First-principles data

r2SCAN+D3(BJ) gives a neutral S vacancy (site 7 of 7) in NbW3S7Se in P3m1 (36-atom cell) a mean outward shift of the defect site's first shell of neighbours of 0.162 Å and a largest shift of a host atom of 0.356 Å.

DFT (PBE) predicts that a neutral vacancy on the Ti sublattice (V_Ti) in NbTaTiC3 in No. 10 (24-atom cell) has a mean outward shift of the defect site's first shell of neighbours of 0.063 Å and a largest shift of a host atom of 0.076 Å.

DFT (PBE) gives a neutral Zr vacancy in HfZrCN in Pmn21 (32-atom cell) a mean outward shift of the defect site's first shell of neighbours of 0.105 Å and a largest shift of a host atom of 0.159 Å.

DFT (PBEsol) predicts that a neutral vacancy on the Se sublattice (V_Se) in ZnCdSe2 in No. 115 (under +3% of biaxial strain in the (001) plane, 32-atom cell) has a mean outward shift of the defect site's first shell of neighbours of -0.120 Å and a largest shift of a host atom of 0.756 Å.

DFT (PBEsol) gives a neutral vacancy on the Ba sublattice (V_Ba) in Al4Ba in No. 139 (25-atom cell) a mean outward shift of the defect site's first shell of neighbours of -0.025 Å and a largest shift of a host atom of 0.058 Å.

r2SCAN meta-GGA gives neutral antisite Hg on the Zn sublattice (Hg_Zn) in ZnHgCd2Te4 in No. 156 (32-atom cell) a mean outward shift of the defect site's first shell of neighbours of 0.135 Å and a largest shift of a host atom of 0.158 Å.

DFT (PBE) gives a neutral vacancy on the C sublattice (V_C) in InTaScC in No. 187 (32-atom cell) a mean outward shift of the defect site's first shell of neighbours of 0.046 Å and a largest shift of a host atom of 0.047 Å.

DFT (PBEsol) predicts that a neutral vacancy on the S sublattice (V_S) in Mg2SrCS in No. 156 (30-atom cell) has a mean outward shift of the defect site's first shell of neighbours of -0.058 Å and a largest shift of a host atom of 0.178 Å.

DFT (PBE) predicts that a neutral vacancy on the O sublattice (V_O) (3-fold site) in Hf2FeCuO6 in No. 146 (40-atom cell) has a mean outward shift of the defect site's first shell of neighbours of 0.201 Å and a largest shift of a host atom of 0.603 Å.

DFT (PBEsol) predicts that a neutral vacancy on the Al sublattice (V_Al) in AlLaBaO4 in No. 107 (35-atom cell) has a mean outward shift of the defect site's first shell of neighbours of 0.200 Å and a largest shift of a host atom of 0.432 Å.

DFT (PBE) predicts that a neutral Sn-on-S antisite in shandite-type Ni3Sn2S2 in R-3m (28-atom cell) has a mean outward shift of the defect site's first shell of neighbours of 0.094 Å and a largest shift of a host atom of 0.259 Å.

rVV10 gives a neutral vacancy on the Pb sublattice (V_Pb) in SnPbSe2Te in No. 160 (35-atom cell) a mean outward shift of the defect site's first shell of neighbours of 0.715 Å and a largest shift of a host atom of 0.793 Å.

PBE+D3(BJ) gives a neutral vacancy on the W sublattice (V_W) (site 1 of 3) in MoW3Se8 in No. 25 (24-atom cell) a mean outward shift of the defect site's first shell of neighbours of -0.036 Å and a largest shift of a host atom of 0.053 Å.

DFT (PBEsol) predicts that neutral antisite Al on the In sublattice (Al_In) (site 2 of 2) in GaAlIn2S6 in No. 146 (30-atom cell) has a mean outward shift of the defect site's first shell of neighbours of -0.131 Å and a largest shift of a host atom of 0.164 Å.

r2SCAN meta-GGA gives a neutral vacancy on the Sb sublattice (V_Sb) in hexagonal Na3Sb in No. 194 (24-atom cell) a mean outward shift of the defect site's first shell of neighbours of 0.074 Å and a largest shift of a host atom of 0.471 Å.

DFT (PBE) predicts that a neutral vacancy on the N sublattice (V_N) (next to 2 Nb and 4 Ti) in Nb2TiCN2 in No. 107 (30-atom cell) has a mean outward shift of the defect site's first shell of neighbours of 0.098 Å and a largest shift of a host atom of 0.136 Å.

DFT (PBEsol) predicts that a neutral Ru vacancy in ScRu in R-3m (under +2% of biaxial strain in the (111) plane, 32-atom cell) has a mean outward shift of the defect site's first shell of neighbours of 0.008 Å and a largest shift of a host atom of 0.022 Å.

DFT (PBEsol) predicts that a neutral vacancy on the In sublattice (V_In) in GaIn2As3 in No. 119 (30-atom cell) has a mean outward shift of the defect site's first shell of neighbours of -0.427 Å and a largest shift of a host atom of 0.500 Å.

r2SCAN meta-GGA gives a neutral vacancy on the Zn sublattice (V_Zn) in Cr2ZnSe4 in No. 227 (28-atom cell) a mean outward shift of the defect site's first shell of neighbours of -0.036 Å and a largest shift of a host atom of 0.071 Å.

DFT (PBEsol) gives a neutral Al vacancy in B2 NiAl in Pm-3m (32-atom cell) a mean outward shift of the defect site's first shell of neighbours of -0.009 Å and a largest shift of a host atom of 0.030 Å.

DFT (PBE) predicts that a neutral vacancy on the Te sublattice (V_Te) (next to 3 Cd and 1 Zn) in CdZnTe2 in No. 160 (28-atom cell) has a mean outward shift of the defect site's first shell of neighbours of -0.386 Å and a largest shift of a host atom of 0.775 Å.

DFT (PBEsol) predicts that a neutral vacancy on the H sublattice (V_H) in LiH in No. 166 (under -2.4% of biaxial strain in the (111) plane, 54-atom cell) has a mean outward shift of the defect site's first shell of neighbours of 0.043 Å and a largest shift of a host atom of 0.044 Å.

r2SCAN meta-GGA gives a neutral vacancy on the Ta sublattice (V_Ta) (site 1 of 2) in Mo2Ta2AsP3 in No. 8 (24-atom cell) a mean outward shift of the defect site's first shell of neighbours of -0.093 Å and a largest shift of a host atom of 0.131 Å.

DFT (PBEsol) predicts that a neutral vacancy on the C sublattice (V_C) in Si5C in No. 119 (30-atom cell) has a mean outward shift of the defect site's first shell of neighbours of 0.080 Å and a largest shift of a host atom of 0.334 Å.